Computed values

Crystal & Space group & System & Method & Remark & Result & experimental value \\
\hline
CrB & - & film with its surfaces parallel to the (001) planes, ≈7 Å thick, Cr → V substitution at the outermost Cr sites & DFT-PBEsol & - & work function 4.12 eV & - \\
SrNi$_2$Ge$_2$(100) slab & #139 & thickness t = 6.3 Å & DFT-PBEsol & - & calculated band gap 0.00 eV & bulk SrNi2Ge2 (ThCr2Si2 type, I4/mmm): band gap 0 eV (a metal, no gap) \\
Ru(111) slab & #225 & thickness t = 19.6 Å & optB88-vdW & - & work function 5.22 eV & Ru (hexagonal close packed, P63/mmc): work function 4.71 eV \\
Zr3Ge3N8 & R3 & neutral N vacancy (next to 3 Ge), 28-atom cell, from the pure elements & revTPSS & doubtful: it includes the strain energy of another functional's geometry & formation energy 1.93 eV & - \\
t-ZrO$_2$(100) slab & - & thickness t = 9.0 Å & PBE0@PBE & - & ionization energy 6.66 eV & - \\
NbW$_2$(001) slab & #139 & thickness t = 14.5 Å & DFT-PBE & - & density of states within about 0.2 eV of the Fermi level 1.184 states/eV per atom & - \\
Hf$_3$C$_2$N & #12 & Ta substituting for Hf (TaHf) (site 1 of 2), 1 out of 15 & DFT-PBEsol & - & density of states within about 0.4 eV of the Fermi level 0.206 states/eV per atom & - \\
Mg$_2$Ge$_3$O$_8$(100) slab & #12 & thickness t = 4.9 Å & DFT-r2SCAN & - & electron affinity 1.54 eV & - \\
cubic BaZrO$_3$ & #221 & neutral vacancy on the Zr sublattice (VZr), periodic cell with 40 atoms & DFT-PBEsol & doubtful: the moment doesn't fit the electron count, so bands are partly filled on this k-mesh & net spin moment of the cell 3.333 μB; largest spin moment on one atom 0.392 μB & - \\
thortveitite-type Cd$_2$V$_2$O$_7$(110) slab & - & thickness t = 16.6 Å & PET-MAD-S 1.6 (machine-learned potential) & - & surface energy 0.55 J/m2 & - \\
Ta$_3$Nb$_3$As$_5$P & #8 & - & r²SCANh & doubtful: it includes the strain energy of another functional's geometry & energy of mixing from TaNbP2 and TaNbAs2 in the Cm structure 5.119 meV/atom & - \\
ZnO & I4/mmm & Fe substituting for Zn, under -0.8% of biaxial strain in the (001) plane, 25% Fe & DFT-PBEsol & - & net spin moment of the cell 4.035 μB; largest spin moment on one atom 3.587 μB & - \\
ordered Sn$_{0.125}$Ge$_{0.625}$Si$_{0.25}$ & #160 & neutral vacancy on the Ge sublattice (VGe) (site 2 of 5), periodic cell with 32 atoms & DFT-PBE & - & mean outward shift of the defect site's first shell of neighbours -0.599 Å; largest shift of a host atom 2.111 Å & - \\
BiCuSeO & P4/nmm & (100) surface, 4.0 Å film & DFT-PBE & - & surface energy 0.32 J/m2 & - \\
MnCrAl2O4Cl4 & Fmm2 & - & rVV10 & - & volume 15.7 Å³/atom & - \\
ordered Hf$_{0.5}$Zr$_{0.5}$S$_2$ & #10 & 2D slab, 1-layer-thick film & DFT-PBEsol & - & electron affinity 5.35 eV & - \\
ZrC & - & film with its surfaces parallel to the (001) planes, ≈9 Å thick, Zr → Hf substitution at the outermost Zr sites & DFT-PBEsol & - & density of states within about 0.2 eV of the Fermi level 0.169 states/eV per atom & - \\
CoNi$_3$Si$_4$ & - & film with its surfaces parallel to the (100) planes, around 8 Å in thickness, indices relative to the ordered structure's axes, outermost Si exchanged for Sn & DFT-PBE & - & work function 4.60 eV & - \\
Sc3In2N5 & R-3m & - & DFT-PBEsol & - & lattice constant a 3.234 Å; lattice constant c 38.91 Å & - \\
LiMnVO$_4$ & #63 & N substituting for O (N$_{O}$) (4-fold site), doped with 12.5% nitrogen & DFT (LDA) & not the ground state & net spin moment of the cell 9 μB; largest spin moment on one atom 3.461 μB & - \\
ordered Cd$_{0.4}$Hg$_{0.6}$Te & #160 & Al substituting for Hg (AlHg) (site 3 of 3), doped with 16.7% aluminum & revPBE+D3(BJ) & doubtful & net spin moment of the cell 0.280 μB; largest spin moment on one atom 0.208 μB & - \\
InAlO3 & R3c & (11-20) surface, 5.2 Å film & PBEsol+D3 & - & ionization energy 6.47 eV & - \\
ferroelectric LiNbO3 & R3c & - & HSE06@PBE & - & calculated smallest direct gap 5.593 eV & smallest direct gap 3.9 eV (single crystal, 298 K, direct transition) \\
Zr$_4$CrN$_5$ & #71 & - & DFT-HSE06 & - & largest spin moment on one atom 2.781 μB & - \\
Hg$_2$ZnTe$_3$ & #44 & - & DFT-PBE & - & calculated gap between filled and empty levels 0.000 eV & - \\
SnSe$_2$ & #141 & Al substituting for Sn (AlSn), 1 out of 8 & MACE-MPA-0 (machine-learned potential) & - & substitution energy -0.66 eV & - \\
ordered AlAs$_{0.8}$Sb$_{0.2}$ & #119 & - & DFT-PBEsol & - & calculated band gap 1.04 eV & - \\
CoCuSi4 & R-3m & As substituting for Si (10-fold site), under +4.5% of biaxial strain in the (0001) plane ({111} on the underlying cubic axes), 1 in 16 & SCAN & - & density of states within about 0.4 eV of the Fermi level 0.314 states/eV per atom & - \\
Li$_2$ClF(110) slab & #123 & thickness t = 7.1 Å & DFT (LDA) & - & ionization energy 7.55 eV & - \\
SiC3 & Cc & - & SCAN & doubtful: it includes the strain energy of another functional's geometry & energy of mixing from Si and C in the Ia-3 structure 64.07 meV/atom & - \\
ordered In$_{0.5}$Ga$_{0.5}$S & - & 2D slab & DFT-r2SCAN & doubtful & ionization energy 6.82 eV & - \\
ordered Ga$_{0.5}$Sc$_{0.5}$AlBN$_3$ & #8 & - & DFT-PBE & doubtful & hole mass (harmonic mean over directions) 1.468 m_e & - \\